DFT results

compound & space group & system & functional & formation energy per atom [eV atom⁻¹] & measured \\
\hline
ordered Cd₀.₅Zn₀.₅S & Pmn2₁ & - & hybrid DFT (HSE06) & -0.86 & - \\
W3In & Fm-3m & - & DFT (r2SCAN) & 0.57 & - \\
DyK₃F₆ & Fm-3m & - & DFT (r2SCAN) & -3.51 & - \\
Y3Si5 & P21/c & no spin & DFT (r2SCAN) & -0.71 & - \\
zinc-blende cuprous bromide & - & - & DFT (r2SCAN) & -0.33 & formation enthalpy -25 kcal/mol (298 K) \\
PtMoS4 & P42/mcm & - & r2SCAN+rVV10 & -0.43 & - \\
NbScMg₂O₆ & R3 & - & DFT (r2SCAN) & -3.19 & - \\
V5NiIn2 & I4/mcm & - & DFT (r2SCAN) & 0.05 & - \\
La2NiMnO6 & P-1 & - & PBE0 & -2.63 & - \\
WScAs₃ & P2₁/m & - & r2SCAN+rVV10 & -0.61 & - \\
Ir2SiO7 & P2 & - & r2SCAN+rVV10 & -1.44 & - \\
Pt₄Fe₃ & R3 & - & DFT (r2SCAN) & -0.25 & - \\
Mo₃AlN₅ & P2₁ & spin-restricted & DFT (r2SCAN) & -0.76 & - \\
PbPa₂Te & Fm-3m & - & r2SCAN+rVV10 & -0.38 & - \\
TiRhCu₂O₆ & P-1 & - & DFT (r2SCAN) & -1.54 & - \\
W₂Th₂O₇ & Fd-3m & - & r2SCAN+U & -2.96 & - \\